Computed values

NH2/NH-terminated amorphous Si3N4 (4.3 NH2/nm², 4.3 NH/nm²), (tert-butyl)phosphine adsorbed, supercell area of 1.16 nm²
functional: transition-state theory on r2SCAN+rVV10
remark: not checked against measurements; one patch of a glass that a learned potential made; the slab has a lower form
Arrhenius activation energy E_a,des for desorption of the intact molecule, T = 250 °C: 0.42 eV
log10 of the pre-exponential factor for molecular desorption in s⁻¹ at 250 °C: 16.2
common logarithm of k_des in s⁻¹ for the molecularly adsorbed species leaving intact at 150 °C: 11.2
common logarithm of k_des in s⁻¹ for the molecularly adsorbed species leaving intact at 250 °C: 12.2
common logarithm of k_des in s⁻¹ for the molecularly adsorbed species leaving intact at 350 °C: 12.8